Computed values

Calculations on In2 Li2 S3 Se1 (space group C2) with PBEsol yield a total (electronic + ionic) dielectric constant of 8.4.

With r²SCAN+D3(BJ)-ATM, we obtain for Al1 In1 O6 W1 (space group P-31c) (biaxial ε∥ = +1%, (0001) plane) a total (electronic + ionic) dielectric constant of 22.7.

With r2SCAN, we obtain for Ca1 Mg3 N4 Sn1 (space group Cm) a total (electronic + ionic) dielectric constant of 25.9.

Calculations on Au1 F4 Li1 (space group C2/m) with r2SCAN yield a total (electronic + ionic) dielectric constant of 7.0.

Calculations on wolframite-type MgWO4 (space group P2/c) (biaxial ε∥ = +1.6%, (001) plane) with PBEsol yield a total (electronic + ionic) dielectric constant of 14.1. As measured, unstrained MgWO4 (P2/c) has a static permittivity of 18 (298 K, eps11 component, 5-500 kHz).

Calculations on Al1 In3 P4 (space group P-43m) (-2% [111] uniaxial strain) with PBEsol (remark: doubtful) yield a total (electronic + ionic) dielectric constant of 12.9.

With PBEsol, we obtain for YTeF (space group Pnma) (on the lattice of YSeF) a total (electronic + ionic) dielectric constant of 14.6.

Calculations on Li3InAl2S6 (space group I-4) (on the lattice of Li3InAl2Se6) with PBEsol yield a total (electronic + ionic) dielectric constant of 8.7.

Calculations on Ga1 H4 Na1 (space group F-43m) with PBEsol yield a total (electronic + ionic) dielectric constant of 16.9.

Calculations on Al2 Cl1 Cu1 Se3 (space group Cm) with PBEsol (remark: doubtful) yield a total (electronic + ionic) dielectric constant of 8.0.

Calculations on Al5 N6 Sc1 (space group P31m) with PBEsol yield a total (electronic + ionic) dielectric constant of 10.1.

Calculations on F6 Li1 Tl1 Zr1 (space group P312) (+3% (0001) biaxial strain, out-of-plane dimension fixed) with r2SCAN yield a total (electronic + ionic) dielectric constant of 11.4.

Calculations on AlLuO3 (space group P-6m2) with r2SCAN yield a total (electronic + ionic) dielectric constant of 10.2. Measurements on AlLuO3 (hexagonal) find a static permittivity of 10 (film, accumulation capacitance).

With r2SCAN, we obtain for Cs3 S4 Ta1 (space group I-43m) (in the Tl3TaS4 lattice) a total (electronic + ionic) dielectric constant of 6.6.

With PBEsol, we obtain for Ga1 Na1 O4 Zn2 (space group I-42m) a total (electronic + ionic) dielectric constant of 8.1.

With PBEsol, we obtain for PbHg2MgS4 (space group I-4) a total (electronic + ionic) dielectric constant of 15.0.